Simulation summary

At the r²SCAN with half a core hole level, an O atom (neighbours Zn at 1.94 Å (which has 5 O), Zn at 2.06 Å (4 O), In at 2.08 Å (5 O), In at 2.17 Å (5 O)) in amorphous InGaZnO4 (undefected host, quenched structure no. 1, broadening width 1 eV, energies corrected to reproduce the experimental peak in ZnO) (remark: such values missed their lab check; a learned potential made the glass) shows an oxygen K-edge XAS onset (0.25 Mb cross-section threshold) of 531.62 eV, an O K-edge XAS centroid (528–548 eV) of 538.78 eV, an energy position of peak 1 of 3 in the O K-edge X-ray absorption near-edge structure of 533.4 eV, an O K-edge absorption peak energy (2nd of 3 peaks) of 535.8 eV and an O K-edge XANES peak position (peak 3 of 3) of 539.5 eV.